optB88-vdW//r²SCAN+rVV10 gives the reaction Ru(PhEt)(Et-chd) → Ru(PhEt)* + Et-chd* (Ru(PhEt)(Et-chd) = (1-ethyl-1,4-cyclohexadiene)(ethylbenzene)ruthenium) at a full inhibitor layer of aniline (bound by aniline → C6H6N* + ½ H2; 1.9 per nm²), less one molecule per cell, on bare Ru(0001) slab (in-plane cell area 1.57 nm²) (remark: not checked against measurements; from a constrained structure, not a true saddle) a transition-state level, with the zero of energy at the separated reactants of -0.64 eV, a surface reaction barrier starting from the adsorbed state of 1.95 eV and a ΔETS, inhibited minus uninhibited surface, each at its best site of 1.18 eV.
ωB97M-V//ωB97X-D3(BJ) predicts that the gas-phase ion-pair formation e⁻ + SeMe(SH) → SeMe⁺ + SH⁻ + e⁻ (remark: not checked against measurements) has a thermodynamic energy threshold E_thr at 0 K of 8.95 eV.
r²SCAN+rVV10 gives a short-circuited IrO2(100)/Hf0.5Zr0.5O2(001)/IrO2(100) capacitor with a polar Pca2_1 film and O-terminated electrodes (8 cation planes thick, ordered alloy, rutile IrO2 strained to fit the film, abrupt single-domain model, polarization counted from cubic fluorite, at the interface that the polarization points away from) (remark: not checked against measurements; the film became distorted at an interface; the film reconstructed here) a number of contacts per unit area between film Hf and electrode Ir atoms of 6.3 per nm², a shortest Hf(film)–Ir(electrode) distance of 3.04 Å and a mean separation of film Hf and electrode Ir atoms in contact across the interface of 3.22 Å.
RPBE ΔSCF on r²SCAN+rVV10 geometries predicts that an S atom (bonded to 4 Mo of the surface) of reacted SOCl2 (split into S (on Mo), O (on Mo) and 2 × Cl (on Mo)) on Mo(110) (clean surface) (at a coverage of 0.89/nm²) (remark: other products may be lower) has a S 2p3/2 core-level binding energy (CLBE, Fermi-level reference, aligned to one measured peak) of 161.70 eV.